Calculated properties

Q: What does AM05 give for alpha-tantalum metal?
A: The density of states within about 0.4 eV of the Fermi level is 1.310 states/eV per atom.

Q: What does AM05 give for BiSr4Te2Br (#139) (remark: doubtful)?
A: The electron effective mass is 0.32 m_e.

Task: estimate the DFT-HSE06 result for ordered Hg0.5Zn0.5Te (#1).
Answer: theoretical widest gap near the Fermi level 0.869 eV and theoretical gap between filled and empty levels 0.869 eV

Task: estimate the DFT-r2SCAN result for the (110) surface plane of In2KClBr2 (#139) (6.4 Å film).
Answer: theoretical smallest direct gap 3.247 eV

Q: What does N12 give for Mn substituting for Ni (site 1 of 2) in RhNi3Al4 (P4/mmm) (1 in 12)?
A: The density of states within about 0.4 eV of the Fermi level is 0.476 states/eV per atom.

Q: What does r2SCAN+D3(BJ) give for ordered TaSe0.25S2.75 (#6)?
A: The median energy of the optical transitions is 3.286 eV.

Task: estimate the HSEsol result for the (010) surface plane of HgSr2AsSb (#36) (16.7 Å film).
Answer: theoretical band gap 0.7 eV

Q: What does r2SCAN+rVV10 give for a neutral Ga-site vacancy (14-fold site) in lutetium gallium oxide (Lu5Ga3O) (#69) (36-atom cell, from the pure elements)?
A: The formation energy is 3.8 eV.